Calculated properties

wurtzite-structure AlN containing 25 at.% zinc and 25 at.% zirconium relative to total cations, σ = 0, single SQS configuration, Al₂₄Zn₁₂Zr₁₂N₄₈ / r2SCAN / low-frequency dielectric constant for E ⊥ c, clamped cell 11.19 / low-frequency dielectric constant for E ∥ c, clamped cell 18.51
free-standing (101) slab of polar orthorhombic (Pca21) ZrO₂ with 4 cation layers, P ∥ c, 3 H₂O(ads) per face and 1 H⁺ transferred (+ face → − face) per 37 Å² cell / r2SCAN+rVV10 (remark: not checked against measurements; sensitive to the arrangement of H; the k-mesh can miss a band edge) / χ (bulk CBM, P⁺ surface) 1.17 eV / E_vac − E_CBM(bulk) at the negative polar face 1.53 eV
bare monoclinic-phase HfO₂ (1̄11) substrate, N atom (bonded to N and O) of intact adsorbed N2O, at a coverage of 0.76/nm² / PBEsol ΔSCF on r2SCAN+rVV10 geometries (remark: not checked against measurements; less sure, as electrons probably drifted into a level that the hole pulls down) / core-level N 1s binding-energy shift (relative to N bonded to N and O in gaseous N2O) -1.69 eV
amorphous InGaZnO4 of low density (5.53 g/cm³), O atom (bonded to 2 In and 2 Zn; 2.90 Å from the defect) at interstitial H (charge +1; as a hydroxyl; nearest metals Ga at 2.4 Å, In at 2.7 Å, Ga at 2.8 Å, Zn at 2.9 Å and Ga at 2.9 Å) / r2SCAN (remark: not checked against measurements; a learned potential made the glass; without the cell's charged background, about 0.2 eV higher per unit of positive charge; with the core hole its sign may differ) / initial-state oxygen 1s core-electron binding energy minus its mean value in the film without defects -0.45 eV / initial-state contribution to the O 1s binding energy shift, referenced to the same atom with no defect present 0.02 eV
hydroxyl-covered (0001) face of alpha-Al₂O₃ with 15.3 bridged OH groups/nm², band of the O-H stretch of hydrogen-bonded OH bonded to two Al (one mode per cell) at the reacting site before the step O-H* + SiMe3Cl → O-SiMe3* + HCl, cell area 1.4 nm² / rev-vdW-DF2 (remark: such values missed their lab check in r2SCAN+rVV10) / harmonic frequency 3429 cm-1
ion-pair production in the gas phase (e + HfCl(OH)₂ → Hf(OH)₂⁺ + Cl⁻ + e) / CCSD(T)//ωB97X-D3(BJ) (remark: not checked against measurements) / E_th (thermochemical, 0 K) 8.18 eV
β-Si₃N₄, Sb_N, N site with Si coordination number 3 and average bond distance 1.74 Å, supercell moment 0 μB for charge 0, 1 μB for charge -1 / DD-r2SCAN (remark: it has rearranged away from the named sites; one charge is never the lowest (negative U); such values missed their lab check) / relaxation energy in charge state 0, from the equilibrium geometry of charge state -1 1.80 eV / Huang–Rhys S of the final charge state 0 after a vertical transition at the geometry of charge state -1 35 / effective phonon frequency ħΩ for charge state 0 in the 0/-1 configuration coordinate diagram 47 meV / relaxation energy in charge state -1, from the equilibrium geometry of charge state 0 1.23 eV / Huang–Rhys S of the final charge state -1 after a vertical transition at the geometry of charge state 0 22 / effective phonon frequency ħΩ for charge state -1 in the 0/-1 configuration coordinate diagram 50 meV
ZrSi2 in Cmcm, interstitial H, most stable site, H taken from H2 gas / RPBE on rescaled r2SCAN geometries (remark: not checked against measurements) / solution energy without ZPE correction 1.10 eV / solution energy with zero-point vibrational energy (ZPVE) evaluated at the r2SCAN level 1.16 eV
Σ19 (532)[-111] symmetric tilt grain boundary in CsCl-type IrAl / PBEsol + Landauer transport (remark: the same calculation in r2SCAN missed its lab check on pure metals' clean boundaries; may not be converged) / RA 5.90 fΩ m² / average probability of electron reflection 65.9 % / Landauer conductance divided by cross-sectional area 0.1117 ×10¹⁵ S/m²
non-crystalline Hf₀.₅Zr₀.₅O₂ layer over a non-crystalline SiO₂ underlayer, mean line of the regular O atoms inside the amorphous Hf0.5Zr0.5O2 in a stack / PBEsol ΔSCF on HSE06 geometries (remark: one small model of the interface) / E_B(O 1s) with respect to the VBM of a-Hf₀.₅Zr₀.₅O₂, calibrated with a single experimental peak 528.52 eV
Ge-Si bond breaking by NH₂O⁻(aq) in SiGe modeled as a Ge(SiH₃)(OH)₂-SiH₃ cluster, 3 extra explicit H2O, [etchant] = 1 M, associative pathway / PBE0-D3(BJ)/SMD//B3LYP-D4 (remark: this method missed its lab check) / Gibbs free energy change from the separated reactants to the product complex at 25 °C -8.1 kJ mol⁻¹
atomic nitrogen overlayer on the silicon-terminated (210) face of HfSi (unit cell with b < c < a), surface cell area 1.07 nm² / optB88-vdW//rev-vdW-DF2 (remark: not checked against measurements; the surface itself rearranges; lies above a mixture of thinner and denser layers in rev-vdW-DF2) / mean reaction energy per adsorbate for forming the adlayer from N₂(g), at 9.4 nm⁻² -1.19 eV
clean (100)-oriented TiN surface, inhibitor layer of methanethiol (bound by MeSH → CH3S* + ½ H2), 1.78 nm² supercell / optB88-vdW//r2SCAN+rVV10 (remark: r2SCAN+rVV10 missed its lab check on layers' densities and losses; its electronic state is in doubt) / saturation coverage θ_sat (filled until no sites remain or further molecules gain over 0.9 eV less than the first) 6.2 molecules per nm²
polar Pca2₁ phase of ZrO₂ with 6.25 cat.% Gd and compensating vacancies on 1.56% of O sites, -1% biaxial strain relative to the polar phase's (111) plane, lowest-energy orientation for this phase, one Zr₃₀Gd₂O₆₃ SQS cell / LDA (remark: not checked against measurements) / relative energy with respect to the ferroelectric Pca2_1 film -0.6 meV per formula unit
one O₂ molecule on a substrate-free single-layer h-BN nanosheet with a triangular N-centered tetravacancy lined by 6 O atoms in place of the original rim atoms / transition-state theory on HSE06-D3(BJ) on r2SCAN+rVV10 geometries (remark: not checked against measurements; rough, by a factor of ten or more; no tunnelling) / per-pore rate of crossing the membrane barrier as log₁₀(r/s⁻¹), from the free gas at 25 °C and 1 bar -5.8 / per-pore rate of crossing the membrane barrier as log₁₀(r/s⁻¹), from the free gas at 400 °C and 1 bar 0.2
amorphous SiO₂ surface with an OH density of 4.1 nm⁻², reaction [C2H3O2]* + MoO2Br2 → Br* + [C2H3O2]MoO2Br at a full inhibitor layer of acetic acid (bound by AcOH + OH* → C2H3O2* + H2O; 3.4 per nm²), less one molecule per cell,, 1.45 nm² periodic slab, gas held at 10 Pa / transition-state theory on HSE06-D3(BJ)//r2SCAN+rVV10 (remark: not checked against measurements; one patch of a glass that a learned potential made; the slab has a lower form; with estimated vibrations) / log10 of the first-order rate constant for reaction of the adsorbed species, in s⁻¹, at 400 °C -1.2